| crystal | symmetry | case | functional | remark | result |
|---|---|---|---|---|---|
| AuTa | P4/mmm, tetragonal | same cell size and shape as TaPt | HSE | - | density of states within about 0.2 eV of the Fermi level 0.507 states/eV per atom; mean Fermi velocity 7.997 10⁵ m/s |
| MgNi2Zr | Fm-3m, cubic | - | vdW-DF2 | - | density of states within about 0.2 eV of the Fermi level 0.743 states/eV per atom; mean Fermi velocity 4.415 10⁵ m/s |
| VMnIrNi | Pmmm | +2% uniaxial strain along [100] | r²SCAN | doubtful | density of states within about 0.2 eV of the Fermi level 0.764 states/eV per atom; mean Fermi velocity 3.227 10⁵ m/s; spin polarisation near the Fermi level -42.44 %; largest spin moment on one atom 3.442 μB; energy relative to the unstrained cell 2.482 meV/atom; uniaxial stress, positive in tension 3.075 GPa |
| CGe5Si2 | P3m1, trigonal | +1.5% axial strain in the [11-20] direction | WC | - | density of states within about 0.2 eV of the Fermi level 0.082 states/eV per atom |
| Re2S5TeW | P3m1, trigonal | - | r2SCAN+rVV10 | - | density of states within about 0.2 eV of the Fermi level 0.407 states/eV per atom; spin polarisation near the Fermi level 23.44 %; largest spin moment on one atom 0.773 μB |
| Al2CaMgPt2 | P-3m1, trigonal | - | mBEEF | - | density of states within about 0.2 eV of the Fermi level 0.387 states/eV per atom |
| Ca3Sn | Pm-3m, cubic | - | r²SCAN | - | density of states within about 0.2 eV of the Fermi level 0.325 states/eV per atom |
| HfIr7 | Fm-3m | - | OFR2 | - | density of states within about 0.2 eV of the Fermi level 0.730 states/eV per atom |
| MgZr3 | Pmmn, orthorhombic | - | HSE | - | density of states within about 0.2 eV of the Fermi level 0.735 states/eV per atom |
| Hf3NbC2N2 | P-6m2 | - | HSE | - | density of states within about 0.2 eV of the Fermi level 0.190 states/eV per atom; shear modulus (Hill average) 165.2 GPa; Young's modulus (Hill average) 411.1 GPa; elastic constant C11 528.9 GPa; elastic constant C12 167.8 GPa; elastic constant C13 99.28 GPa |
| CrIr3 | Pm-3m, cubic | +1.5% biaxial strain parallel to (110), zero out-of-plane strain | LDA | - | density of states within about 0.2 eV of the Fermi level 0.764 states/eV per atom; mean Fermi velocity 5.319 10⁵ m/s; spin polarisation near the Fermi level 38.06 %; largest spin moment on one atom 1.460 μB; energy relative to the unstrained cell 16.12 meV/atom; mean in-plane stress, positive in tension 12.66 GPa |
| Mg3Pd2Pt | P4/mmm, tetragonal | - | r²SCAN | doubtful | density of states within about 0.2 eV of the Fermi level 0.211 states/eV per atom |
| Si2Ta2V | P4/mbm, tetragonal | - | GGA-PBEsol | - | density of states within about 0.2 eV of the Fermi level 0.714 states/eV per atom; shear modulus (Hill average) 130.6 GPa; Young's modulus (Hill average) 326.6 GPa; elastic constant C11 374.7 GPa; elastic constant C12 129.7 GPa; elastic constant C13 157.7 GPa |
| CuHf2Ir | Fm-3m, cubic | same cell size and shape as Hf2FeCu | GGA-PBEsol | - | density of states within about 0.2 eV of the Fermi level 0.651 states/eV per atom; mean Fermi velocity 4.541 10⁵ m/s |
| Cu2Ag | Cmcm | on the lattice of Cu2In | vdW-DF3-opt1 | - | density of states within about 0.2 eV of the Fermi level 0.321 states/eV per atom |
| As2NiSrTi | I-4m2, tetragonal | - | GGA-PBEsol | - | density of states within about 0.2 eV of the Fermi level 0.231 states/eV per atom; shear modulus (Hill average) 32.05 GPa; Young's modulus (Hill average) 83.75 GPa; elastic constant C11 130.7 GPa; elastic constant C12 55.32 GPa; elastic constant C13 51.59 GPa |